Simulation summary

Calculations on the etch step (*Si)SiCl3 → *SiCl + SiCl2(g) (SiCl2 leaving; once the site has reacted with 2 Cl2; Ge in place of one of the site's Si neighbours) on silicon (100)-(2×1) with a single chlorine on each dimer atom (1.18 nm² surface cell) with transition-state theory on RPBE//r²SCAN+rVV10 (remark: r2SCAN+rVV10 missed its lab check on barriers; includes the strain of a crowded layer) yield a log10 of the rate constant of crossing the barrier in s⁻¹ (25 °C) of 2.0, a log10 of the rate constant of crossing the barrier in s⁻¹ (250 °C) of 6.7 and a log10 of the rate constant of crossing the barrier in s⁻¹ (600 °C) of 9.3.
With transition-state theory on r²SCAN+rVV10, we obtain for the etch step (*O)3Si(OH) + HF(g) + H2O(g) → (*O)3SiF + H2O(g) + H2O(g) (HF replacing OH, with H2O as the proton's relay) on amorphous SiO<sub>2</sub> (4.1 OH/nm²) (at one SiO₄ unit with initial-state Si–O distances of 1.59, 1.61, 1.64 and 1.65 Å, lateral cell area 1.45 nm²) (remark: this method missed its lab check on barriers; one patch of a glass that a learned potential made; one site of one small amorphous model; the surface is metastable, as it has a lower form) a log10 of the rate constant of crossing the barrier in s⁻¹ (from the adsorbed state, 25 °C) of -7.7, a log10 of the rate constant of crossing the barrier in s⁻¹ (from the adsorbed state, 250 °C) of 0.6 and a log10 of the rate constant of crossing the barrier in s⁻¹ (from the adsorbed state, 600 °C) of 5.0.
Calculations on the reaction NH3(g) → NH2* + H* (dissociative adsorption) at the two atoms of one dimer (bare Ge and bare Ge) on bare Si(001)-2×1 surface (2.36 nm² surface cell) with transition-state theory on HSE06-D3(BJ)//r²SCAN+rVV10 (remark: r2SCAN+rVV10 missed its lab check on barriers; the adsorbed state is at another site) yield a log10 of the rate constant of crossing the barrier in s⁻¹ (from the adsorbed state, 400 °C) of 0.3, a log10 of the rate constant of crossing the barrier in s⁻¹ (from the adsorbed state, 600 °C) of 3.1, a log10 of the rate constant of crossing the barrier in s⁻¹ (from the adsorbed state, 800 °C) of 4.9 and a log10 of the rate constant of crossing the barrier in s⁻¹ (from the adsorbed state, 1000 °C) of 6.2.